Computed values

Task: estimate the r2SCAN result for a Ga atom (neighbours O at 1.82, 1.87, 1.89 and 1.90 Å; nearest metal Zn at 2.88 Å; 5.29 Å from the defect) at an O vacancy holding one H (charge 0; as H on metal; the missing O was bonded to 2 Ga and 2 Zn; nearest metals Ga at 1.7 Å, Zn at 2.5 Å, Ga at 2.9 Å, In at 3.3 Å and Zn at 3.5 Å) in low-density amorphous InGaZnO4 (5.24 g/cm³) (remark: a learned potential made the glass; this form is never the stable one in HSE06).
Answer: l = 0 component of the spin population in the atom's PAW augmentation sphere 0.003 electrons, p-projected spin density integrated over the atomic PAW sphere 0.002 electrons and d-projected spin population within the atomic PAW sphere 0.002 electrons

Task: estimate the r2SCAN result for an O atom (neighbours Ga at 1.83 Å (which has 3 O), Zn at 1.88 Å (4 O), In at 2.08 Å (5 O); 3.28 Å from the defect) at an O vacancy (charge +1; the missing O was bonded to 2 Ga and 1 Zn; nearest metals Zn at 1.8 Å, Ga at 1.9 Å, Ga at 2.3 Å, Ga at 2.9 Å and Ga at 3.6 Å) in amorphous In-Ga-Zn oxide (In:Ga:Zn = 1:2:1) (remark: a learned potential made the glass; this form is never the stable one in HSE06).
Answer: l = 0 component of the spin population in the atom's PAW augmentation sphere 0.007 electrons and p-projected spin density integrated over the atomic PAW sphere 0.043 electrons